[DFT-r2SCAN] MgPtAuIn (space group F-43m): Im ε_inter at ħω = 3 eV = 6.4, Im ε_inter at ħω = 5 eV = 4.8
[r2SCAN+rVV10 shifted to the HSE06 gap] C6H4BrHgNO2 (space group #15): RI at 589 nm (along b) = 1.82, refractive index n for 589 nm light polarised at 26° to the c axis = 1.97, 589 nm refractive index along an indicatrix axis inclined at 13° to a = 2.00
[DFT-r2SCAN] MgZn3Se4 (space group I-42m): E(VB) − E(VB−1) = 0.00 eV
[DFT-r2SCAN] La7Mg (space group #225): Bader volume averaged over La sites = 35.5 Å^3, Bader volume averaged over Mg sites = 31.3 Å^3
[r2SCAN+rVV10] C27H27NO4 (space group #1): volume per atom = 9 Å³/atom
[r2SCAN+rVV10] C11H10Cl2N4OZn (space group Fdd2): N 2p orbital occupancy per atom = 3.8, occupied N 2p band center relative to the valence band maximum = -5.17 eV, H 1s orbital occupancy per atom = 0.7, occupied H 1s band center relative to the valence band maximum = -6.19 eV, Cl 3p orbital occupancy per atom = 5.7, occupied Cl 3p band center relative to the valence band maximum = -1.62 eV
[r2SCAN+rVV10] Ba2Ag2SbP (space group #187): computed Eg^dir = 0.22 eV, computed band gap including spin-orbit coupling = 0.11 eV
[DFT-r2SCAN] BaSr3Si2 (space group #26): conduction-band density-of-states effective mass = 0.28 m_0, effective conduction band density of states (300 K) = 3.7e+18 cm^-3, spacing of the two lowest CBs = 0.67 eV, effective mass of a hole (m*h) = 0.33 m_0, DOS effective mass m*_DOS (holes) = 0.62 m_0, effective valence band density of states (300 K) = 1.2e+19 cm^-3
[DFT-r2SCAN] Ti3Nb2Mo (space group P21/m): shortest Nb–Mo distance = 2.66 angstrom, shortest Ti–Mo distance = 2.68 angstrom, shortest Ti–Nb distance = 2.77 angstrom, smallest niobium–niobium separation d_min = 2.79 angstrom
[r2SCAN+rVV10] La5PdSe4 (space group I4/mmm): small-sphere absorption in water over the 400–700 nm range = 24 μm²/μm³, small-sphere absorption in water over the 700–1350 nm range = 18 μm²/μm³
[r2SCAN+rVV10] NaCuSc2Cl8 (space group #2): effective mass of electrons in the layer plane = 1.4 m_0, conduction-band density-of-states effective mass = 5.2 m_0, effective conduction band density of states (300 K) = 3e+20 cm^-3, spacing of the two lowest CBs = 0.40 eV, effective mass of a hole (m*h) = 13 m_0, effective mass of holes within the layers = 14 m_0
[DFT-r2SCAN] Dy6IrO12 (space group #148): total moment (4f moments not included) = 0.00 μB per formula unit
[r2SCAN+rVV10] Cs3TaTe4 (space group #217): formation energy relative to the convex hull = 62 meV/atom, crystal binding energy relative to isolated atoms = 3.57 eV per atom, density ρ = 4.84 g/cm³, ΔHf (incl. SOC) = -0.979 eV per atom
[DFT-HSE06] BaMn2Fe4O11 (space group #9): computed band gap = 2.5 eV
[DFT-r2SCAN] TiTa8W2 (space group #12): Bader volume averaged over Ti sites = 11.0 Å^3, Bader volume averaged over Ta sites = 17.7 Å^3, Bader volume averaged over W sites = 20.1 Å^3
[DFT-r2SCAN] RhGaAl2 (space group #63): principal component of the electric field gradient at the aluminum site = -1.62 ×10²¹ V/m², Al-site field-gradient asymmetry parameter = 0.99, magnitude of the Al quadrupole coupling constant = 5.76 MHz, Al NQR frequency ν_NQR (highest line) = 1.52 MHz
[r2SCAN+rVV10] Hg2ReF6 (space group P-31m): ⟨q_Bader⟩(Hg) = 0.38 e, ⟨q_Bader⟩(Re) = 3.01 e, ⟨q_Bader⟩(F) = -0.63 e
[DFT-r2SCAN] Ca2Cu4AuGe3 (space group #115): reflectivity at 450 nm = 49 %, reflectivity at 550 nm = 60 %, reflectivity at 633 nm = 68 %, reflectivity at 650 nm = 69 %
[DFT-r2SCAN] Ca2AgSi (space group #11): L* = 78, CIE a* = 0.00, CIELAB b* = 8, C*ab = 8
[r2SCAN+rVV10] Ba2Au2BiSb (space group #187): g(EF) = 0.037 per eV per atom
[DFT-r2SCAN] Sr6Pd3Zn (space group #11): Pd 4d orbital occupancy per atom = 9.7, centre of gravity of the occupied Pd 4d states with respect to the Fermi energy = -2.82 eV, Zn 3d orbital occupancy per atom = 10, centre of gravity of the occupied Zn 3d states with respect to the Fermi energy = -7.46 eV
[DFT-r2SCAN] Mg5Ir3 (space group #65): DOS at the Fermi level (SOC included) = 0.27 per eV per atom, E_coh (SOC) = 3.75 eV per atom
[DFT-r2SCAN] La2Mg4RhPt (space group #38): La 5d orbital occupancy per atom = 2.6, centre of gravity of the occupied La 5d states with respect to the Fermi energy = -1.96 eV, La 4f orbital occupancy per atom = 0.2, centre of gravity of the occupied La 4f states with respect to the Fermi energy = -1.57 eV, Rh 4d orbital occupancy per atom = 8.7, centre of gravity of the occupied Rh 4d states with respect to the Fermi energy = -2.20 eV
[DFT-r2SCAN] Sm3AgSiS7 (space group P63): Ag 4d orbital occupancy per atom = 9.7, occupied Ag 4d band center relative to the valence band maximum = -3.86 eV, Sm 5d orbital occupancy per atom = 1.8, Si 3p orbital occupancy per atom = 2.2, S 3p orbital occupancy per atom = 4.7, occupied S 3p band center relative to the valence band maximum = -2.39 eV